Li in an interstitial position complexed with substitutional In (Li_i–In_Ge) in diamond-cubic Ge (at the measured lattice, charge 0, C3v symmetry, local vibrational mode: the 2nd highest of 2, 2-fold degenerate) was studied in DFT-PBEsol, where its harmonic vibrational frequency (64-site supercell, single k-point) equals 337 cm-1.